Simulation summary

## H-Ge(100) surface (2×1, 1 H on each dimer atom), etch step (*Ge)2(*GeH)GeCl + HF(g) → (*Ge)2GeClF + *GeH2 (HF breaking the Ge-Ge dimer bond), in-plane cell area of 1.28 nm²
r2SCAN+rVV10 results
Ge-F distance at the transition state (a bond that the reaction forms): 2.22 Å
Ge-H distance at the transition state (a bond that the reaction forms): 2.05 Å
scissile F–H bond length in the transition structure: 1.01 Å
TS bond distance of the Ge–Ge bond cleaved in the reaction: 3.23 Å